First-principles data

bare Ru(0001), reaction AlEt3 → AlEt2* + Et* (AlEt3 = triethylaluminium), 1.01 nm² cell
functional: optB88-vdW//r2SCAN+rVV10
remark: not checked against measurements; other bonds change too
reaction energy (from the separated reactants to the adsorbed products, with the surface annealed): -2.54 eV

surface reaction MoO(OH)Br₂* + H* ⟶ MoOBr₂* + H₂O* on the Mo(110) slab
functional: optB88-vdW//rev-vdW-DF2
remark: this method puts whole depositions too far uphill
reaction energy (each species adsorbed separately): 1.45 eV